gas-phase reaction SiMe3(OiPr) → SiHMe3 + Me2CO / transition-state theory on PBE0-D3(BJ) (remark: not checked against measurements) / log10 of the high-pressure rate constant in s⁻¹ (200 °C) -18.3 / log10 of the high-pressure rate constant in s⁻¹ (300 °C) -12.8 / log10 of the high-pressure rate constant in s⁻¹ (400 °C) -8.9
gas-phase reaction V(OEt)4 → V(OH)(OEt)3 + C2H4 / transition-state theory on ωB97M-V//PBE0-D3(BJ) (remark: not checked against measurements) / log10 of the high-pressure rate constant in s⁻¹ (200 °C) -15.4 / log10 of the high-pressure rate constant in s⁻¹ (300 °C) -10.3 / log10 of the high-pressure rate constant in s⁻¹ (400 °C) -6.7
gas-phase reaction Mg(iPr)2 → MgH(iPr) + propene / transition-state theory on PBE0-D3(BJ) (remark: not checked against measurements) / log10 of the high-pressure rate constant in s⁻¹ (200 °C) -0.8 / log10 of the high-pressure rate constant in s⁻¹ (300 °C) 1.7 / log10 of the high-pressure rate constant in s⁻¹ (400 °C) 3.4
the gas-phase reaction TaF4(NHMe) → TaHF4 + HN=CH2 / transition-state theory on ωB97M(2)//PBE0-D3(BJ) (remark: not checked against measurements; the saddle lies below the separated products) / log10 of the high-pressure rate constant in s⁻¹ (200 °C) -9.2 / log10 of the high-pressure rate constant in s⁻¹ (300 °C) -5.3 / log10 of the high-pressure rate constant in s⁻¹ (400 °C) -2.6
gas-phase reaction GaH2(NEt2) → GaH2(NHEt) + C2H4 / transition-state theory on CCSD(T)//ωB97M-V (remark: not checked against measurements) / log10 of the high-pressure rate constant in s⁻¹ (200 °C) -19.6 / log10 of the high-pressure rate constant in s⁻¹ (300 °C) -13.8 / log10 of the high-pressure rate constant in s⁻¹ (400 °C) -9.6
the gas-phase reaction SiH3(NSi2H6) → SiH(NSi2H6) + H2, NSi2H6: disilylamido / transition-state theory on ωB97M-V//PBE0-D3(BJ) (remark: not checked against measurements) / log10 of the high-pressure rate constant in s⁻¹ (200 °C) -14.6 / log10 of the high-pressure rate constant in s⁻¹ (300 °C) -9.6 / log10 of the high-pressure rate constant in s⁻¹ (400 °C) -6.0
gas-phase reaction SnH3(NEt2) → SnH2 + HNEt2 / transition-state theory on CCSD(T)//PBE0-D3(BJ) (remark: not checked against measurements) / log10 of the high-pressure rate constant in s⁻¹ (200 °C) -6.8 / log10 of the high-pressure rate constant in s⁻¹ (300 °C) -3.3 / log10 of the high-pressure rate constant in s⁻¹ (400 °C) -0.8
gas-phase reaction Pb(NMe2)2 → PbH(NMe2) + MeN=CH2 / transition-state theory on ωB97M(2)//PBE0-D3(BJ) (remark: not checked against measurements) / log10 of the high-pressure rate constant in s⁻¹ (200 °C) -1.4 / log10 of the high-pressure rate constant in s⁻¹ (300 °C) 1.2 / log10 of the high-pressure rate constant in s⁻¹ (400 °C) 3.1
gas-phase reaction In(iPr)Cl2 → InHCl2 + propene / transition-state theory on CCSD(T)//PBE0-D3(BJ) (remark: not checked against measurements) / log10 of the high-pressure rate constant in s⁻¹ (200 °C) -10.4 / log10 of the high-pressure rate constant in s⁻¹ (300 °C) -6.3 / log10 of the high-pressure rate constant in s⁻¹ (400 °C) -3.4
the gas-phase reaction Ta(vinyl)Cl4 → TaHCl4 + C2H2 / transition-state theory on PBE0-D3(BJ) (remark: not checked against measurements; the saddle lies below the separated products) / log10 of the high-pressure rate constant in s⁻¹ (200 °C) -6.8 / log10 of the high-pressure rate constant in s⁻¹ (300 °C) -3.3 / log10 of the high-pressure rate constant in s⁻¹ (400 °C) -0.8
gas-phase reaction Sn(OEt)2 → SnH(OEt) + MeCHO / transition-state theory on PBE0-D3(BJ) (remark: not checked against measurements; the saddle lies below the separated products) / log10 of the high-pressure rate constant in s⁻¹ (200 °C) -0.3 / log10 of the high-pressure rate constant in s⁻¹ (300 °C) 2.1 / log10 of the high-pressure rate constant in s⁻¹ (400 °C) 3.8
the gas-phase reaction SiCl3(NiPr2) → SiCl3(NHiPr) + propene / transition-state theory on CCSD(T)//PBE0-D3(BJ) (remark: not checked against measurements) / log10 of the high-pressure rate constant in s⁻¹ (200 °C) -18.0 / log10 of the high-pressure rate constant in s⁻¹ (300 °C) -12.4 / log10 of the high-pressure rate constant in s⁻¹ (400 °C) -8.5
gas-phase reaction Lu(OEt)3 → Lu(OH)(OEt)2 + C2H4 / transition-state theory on CCSD(T)//PBE0-D3(BJ) (remark: not checked against measurements) / log10 of the high-pressure rate constant in s⁻¹ (200 °C) -17.7 / log10 of the high-pressure rate constant in s⁻¹ (300 °C) -12.3 / log10 of the high-pressure rate constant in s⁻¹ (400 °C) -8.4
gas-phase reaction Te(NMe2)2 → TeH(NMe2) + MeN=CH2 / transition-state theory on ωB97M(2)//PBE0-D3(BJ) (remark: not checked against measurements) / log10 of the high-pressure rate constant in s⁻¹ (200 °C) -8.5 / log10 of the high-pressure rate constant in s⁻¹ (300 °C) -4.6 / log10 of the high-pressure rate constant in s⁻¹ (400 °C) -1.8
gas-phase reaction Ti(NMe2)3(OEt) → Ti(NMe2)3(OH) + C2H4 / transition-state theory on ωB97M-V//PBE0-D3(BJ) (remark: not checked against measurements) / log10 of the high-pressure rate constant in s⁻¹ (200 °C) -17.0 / log10 of the high-pressure rate constant in s⁻¹ (300 °C) -11.7 / log10 of the high-pressure rate constant in s⁻¹ (400 °C) -7.9
gas-phase reaction Sn(OEt)4 → SnH(OEt)3 + MeCHO / transition-state theory on ωB97M(2)//PBE0-D3(BJ) (remark: not checked against measurements) / log10 of the high-pressure rate constant in s⁻¹ (200 °C) -8.6 / log10 of the high-pressure rate constant in s⁻¹ (300 °C) -4.7 / log10 of the high-pressure rate constant in s⁻¹ (400 °C) -2.0
the gas-phase reaction Si(nPr)(NMe2)3 → SiH(NMe2)3 + propene / transition-state theory on CCSD(T)//PBE0-D3(BJ) (remark: not checked against measurements) / log10 of the high-pressure rate constant in s⁻¹ (200 °C) -25.4 / log10 of the high-pressure rate constant in s⁻¹ (300 °C) -18.7 / log10 of the high-pressure rate constant in s⁻¹ (400 °C) -14.0
the gas-phase reaction GaMe2(O2CH) → GaHMe2 + CO2 / transition-state theory on ωB97M(2)//PBE0-D3(BJ) (remark: not checked against measurements) / log10 of the high-pressure rate constant in s⁻¹ (200 °C) -3.7 / log10 of the high-pressure rate constant in s⁻¹ (300 °C) -0.7 / log10 of the high-pressure rate constant in s⁻¹ (400 °C) 1.5
gas-phase reaction Hf(OiPr)4 → Hf(OH)(OiPr)3 + propene / transition-state theory on r2SCAN-D4//PBE0-D3(BJ) (remark: not checked against measurements) / log10 of the high-pressure rate constant in s⁻¹ (200 °C) -13.5 / log10 of the high-pressure rate constant in s⁻¹ (300 °C) -8.7 / log10 of the high-pressure rate constant in s⁻¹ (400 °C) -5.3
gas-phase reaction Ge(NEt2)4 → GeH(NEt2)3 + EtN=CHMe / transition-state theory on ωB97M-V//PBE0-D3(BJ) (remark: not checked against measurements) / log10 of the high-pressure rate constant in s⁻¹ (200 °C) -19.6 / log10 of the high-pressure rate constant in s⁻¹ (300 °C) -13.8 / log10 of the high-pressure rate constant in s⁻¹ (400 °C) -9.7
gas-phase reaction Zr(OMe)4 → ZrH(OMe)3 + HCHO / transition-state theory on ωB97M(2)//PBE0-D3(BJ) (remark: not checked against measurements; the saddle lies below the separated products) / log10 of the high-pressure rate constant in s⁻¹ (200 °C) -11.6 / log10 of the high-pressure rate constant in s⁻¹ (300 °C) -7.0 / log10 of the high-pressure rate constant in s⁻¹ (400 °C) -3.7
gas-phase reaction Ge(NMe2)2 → GeH(NMe2) + MeN=CH2 / transition-state theory on ωB97M-V//PBE0-D3(BJ) (remark: not checked against measurements) / log10 of the high-pressure rate constant in s⁻¹ (200 °C) -4.0 / log10 of the high-pressure rate constant in s⁻¹ (300 °C) -0.9 / log10 of the high-pressure rate constant in s⁻¹ (400 °C) 1.3
the gas-phase reaction Zr(iPr)Cl3 → ZrHCl3 + propene / transition-state theory on r2SCAN-D4//PBE0-D3(BJ) (remark: not checked against measurements; the saddle lies below the separated products) / log10 of the high-pressure rate constant in s⁻¹ (200 °C) -0.1 / log10 of the high-pressure rate constant in s⁻¹ (300 °C) 2.2 / log10 of the high-pressure rate constant in s⁻¹ (400 °C) 3.8
gas-phase reaction Si(NEtMe)4 → SiH(NEtMe)3 + MeN=CHMe / transition-state theory on r2SCAN-D4//PBE0-D3(BJ) (remark: not checked against measurements) / log10 of the high-pressure rate constant in s⁻¹ (200 °C) -20.1 / log10 of the high-pressure rate constant in s⁻¹ (300 °C) -14.3 / log10 of the high-pressure rate constant in s⁻¹ (400 °C) -10.2